Calculated properties

When Zr<sub>3</sub>Fe<sub>4</sub>Ge<sub>4</sub> (Immm) (double counting: fixed, kelvin: 600) is calculated with PBEsol+DMFT at 600 K with a fixed double counting, paramagnetic, the paramagnet's gap by DMFT is 0.0 eV, the mass enhancement by DMFT is 2.1, the electronic heat capacity coefficient γ by DMFT, per formula unit is 81.7 mJ/(mol K²), the paramagnet's largest lasting local moment along one axis by DMFT is 1.0 μB and the largest instantaneous local moment along one axis by DMFT is 2.01 μB.

We ran PBEsol+DMFT at 600 K with a fixed double counting, paramagnetic on Mn<sub>3</sub>Al (P2<sub>1</sub>) (double counting: fixed, kelvin: 600) and found that its paramagnet's gap by DMFT is 0.0 eV, its paramagnet's largest lasting local moment along one axis by DMFT is 3.2 μB and its largest instantaneous local moment along one axis by DMFT is 3.44 μB.

When ScCo<sub>4</sub>As<sub>2</sub> (P4<sub>2</sub>/mnm) (double counting: fixed, kelvin: 600) is calculated with PBEsol+DMFT at 600 K with a fixed double counting, paramagnetic, the paramagnet's gap by DMFT is 0.0 eV, the mass enhancement by DMFT is 1.6, the electronic heat capacity coefficient γ by DMFT, per formula unit is 41.4 mJ/(mol K²), the paramagnet's largest lasting local moment along one axis by DMFT is 0.4 μB and the largest instantaneous local moment along one axis by DMFT is 1.48 μB.

We ran PBEsol+DMFT at 600 K, paramagnetic on Fe<sub>2</sub>GeN<sub>3</sub> (Cmc2<sub>1</sub>) (double counting: following, kelvin: 600) and found that its paramagnet's gap by DMFT is 0.0 eV, its paramagnet's largest lasting local moment along one axis by DMFT is 4.0 μB and its largest instantaneous local moment along one axis by DMFT is 4.03 μB.

When Fe<sub>2</sub>AuF<sub>3</sub> (C2) (double counting: following, kelvin: 600) is calculated with PBEsol+DMFT at 600 K, paramagnetic, the paramagnet's gap by DMFT is 2.0 eV, the paramagnet's largest lasting local moment along one axis by DMFT is 3.9 μB and the largest instantaneous local moment along one axis by DMFT is 3.89 μB.

We ran PBEsol+DMFT at 600 K with a fixed double counting, paramagnetic on antiperovskite Cr<sub>3</sub>GaN (Pm-3m) (double counting: fixed, kelvin: 600) and found that its paramagnet's gap by DMFT is 0.0 eV, its mass enhancement by DMFT is 1.6, its electronic heat capacity coefficient γ by DMFT, per formula unit is 19.6 mJ/(mol K²), its paramagnet's largest lasting local moment along one axis by DMFT is 0.6 μB and its largest instantaneous local moment along one axis by DMFT is 2.09 μB.

We ran PBEsol+DMFT at 600 K, paramagnetic on FeThBr<sub>6</sub> (P1) (double counting: following, kelvin: 600) and found that its paramagnet's gap by DMFT is 2.0 eV, its paramagnet's largest lasting local moment along one axis by DMFT is 3.9 μB and its largest instantaneous local moment along one axis by DMFT is 3.88 μB.

We ran PBEsol+DMFT at 600 K with a fixed double counting, paramagnetic on YFe<sub>6</sub>Al<sub>6</sub> (Immm) (double counting: fixed, kelvin: 600) and found that its paramagnet's gap by DMFT is 0.0 eV, its paramagnet's largest lasting local moment along one axis by DMFT is 1.5 μB and its largest instantaneous local moment along one axis by DMFT is 2.19 μB.

When Cu3Mn4ThO12 (Im-3) (double counting: following, kelvin: 600) is calculated with PBEsol+DMFT at 600 K, paramagnetic, the paramagnet's gap by DMFT is 0.0 eV, the mass enhancement by DMFT is 4.2, the electronic heat capacity coefficient γ by DMFT, per formula unit is 309.4 mJ/(mol K²), the paramagnet's largest lasting local moment along one axis by DMFT is 2.8 μB and the largest instantaneous local moment along one axis by DMFT is 3.04 μB.

When CoHfGeTe<sub>2</sub> (P4/nmm) (double counting: fixed, kelvin: 600) is calculated with PBEsol+DMFT at 600 K with a fixed double counting, paramagnetic, the paramagnet's gap by DMFT is 0.0 eV, the mass enhancement by DMFT is 1.6, the electronic heat capacity coefficient γ by DMFT, per formula unit is 14.7 mJ/(mol K²), the paramagnet's largest lasting local moment along one axis by DMFT is 0.6 μB and the largest instantaneous local moment along one axis by DMFT is 1.59 μB.

When Ni<sub>7</sub>O<sub>8</sub> (Fm-3m) (u: 7.0, double counting: following, kelvin: 1200) is calculated with PBEsol+DMFT at 1200 K with U = 7 eV and no U on the anions, paramagnetic, the paramagnet's gap by DMFT is 0.0 eV, the paramagnet's largest lasting local moment along one axis by DMFT is 1.7 μB and the largest instantaneous local moment along one axis by DMFT is 1.82 μB.

We ran PBEsol+DMFT at 600 K with a fixed double counting, paramagnetic on VNi2Be (Fm-3m) (double counting: fixed, kelvin: 600) and found that its paramagnet's gap by DMFT is 0.0 eV, its mass enhancement by DMFT is 1.4, its electronic heat capacity coefficient γ by DMFT, per formula unit is 16.3 mJ/(mol K²), its paramagnet's largest lasting local moment along one axis by DMFT is 0.4 μB and its largest instantaneous local moment along one axis by DMFT is 1.91 μB.